{"compound": "AgCl6Cs2Gd", "space_group": "Fm-3m", "method": "r2SCAN+rVV10 shifted to the HSE06 gap", "long-wavelength limit of the optical refractive index n∞": 1.70, "ε∞": 2.88, "optical constant n at 589 nm": 1.72, "reciprocal dispersive power": 52, "threshold energy for direct absorption of 1 per micrometer [eV]": 5.57, "calculated optical absorption onset relative to Eg [eV]": 0.32}
{"compound": "Yb(HF)(BF4)2F", "space_group": "P21/m", "method": "r2SCAN shifted to the HSE06 gap", "long-wavelength limit of the optical refractive index n∞": 1.37, "ε∞": 1.89, "optical constant n at 589 nm": 1.38, "birefringence Δn at long wavelengths": 0.009, "Δn(589 nm)": 0.009, "reciprocal dispersive power": 160}